First-principles data

r2SCAN+rVV10 gives a Pb-for-In substitution (PbIn) in InGaSeTe in P6_3mc, no. 186 (on 1 of 8 sublattice sites) (remark: doubtful: the moment doesn't fit the electron count, so bands are partly filled on this k-mesh) a net spin moment of the cell of 0.556 μB and a largest spin moment on one atom of 0.099 μB.
PBEsol gives a substitutional Ni dopant (NiC) in diamond (C) (on 1 of 54 sublattice sites) (remark: doubtful: the moment doesn't fit the electron count, so bands are partly filled on this k-mesh) a net spin moment of the cell of 0.813 μB and a largest spin moment on one atom of 0.337 μB.